Calculated properties

According to r²SCAN, NaAc2FeSe6 (Fm-3m, #225) (remark: doubtful) has a spin polarization near the Fermi level of -21.13 %. According to revTPSS, CrP (chromium phosphide) (I41md, #109) (on the lattice of VP) (remark: doubtful) has a spin polarization near the Fermi level of 16.02 %. According to HSE06+D3(BJ), VTiMoS6 (P3m1, #156) (on the lattice of WTiMoS6) has a spin polarization near the Fermi level of 11.12 % and a largest local magnetic moment (spin contribution) of 1.052 μB. At the GGA-PBEsol level, Rb2MoWCl12 (R-3m, #166) (+4.5% biaxial strain in the (0001) plane) shows a spin polarization near the Fermi level of 67.82 %, a largest local magnetic moment (spin contribution) of 1.057 μB, a total energy per atom referenced to zero strain of 4.361 meV atom⁻¹ and an avg. in-plane stress (+ = tension) of 0.522 GPa. According to mBEEF, Rb2VBr5 (I4mm, #107) (-2.4% uniaxial strain along [001], other dimensions held) has a spin polarization near the Fermi level of 100 % and a largest local magnetic moment (spin contribution) of 2.064 μB. At the r²SCAN level, ZrTiV2Pd12 (I4/mmm, #139) (remark: doubtful: the average over energy may be far from the value at the Fermi level itself, and can even change the other way) shows a spin polarization near the Fermi level of 62.80 %. According to GGA-PBEsol, Co2PdFe9 (P4/mmm, #123) has a spin polarization near the Fermi level of -31.09 % and a largest local magnetic moment (spin contribution) of 2.728 μB. According to r²SCAN, V2Pt6B (Fm-3m, #225) has a spin polarization near the Fermi level of 95.61 % and a largest local magnetic moment (spin contribution) of 2.259 μB. At the v2-sregTM level, NdAuAl (P-62m, #189) (on the lattice of NdCuAl) shows a spin polarization near the Fermi level of 51.63 % and a largest local magnetic moment (spin contribution) of 2.906 μB. According to HSE, LaNd2SnO (P4/mmm) (-1% biaxial strain in the (001) plane) has a spin polarization near the Fermi level of 34.94 %, a largest local magnetic moment (spin contribution) of 3.119 μB and an avg. in-plane stress (+ = tension) of -0.976 GPa. At the DFT-LDA level, W2VS4Te2 (P3m1, #156) (remark: doubtful: the smearing may have much effect on the result) shows a spin polarization near the Fermi level of -2.10 % and a largest local magnetic moment (spin contribution) of 0.369 μB. According to GGA-PBEsol, YReCo4 (F-43m) has a spin polarization near the Fermi level of -5.26 %.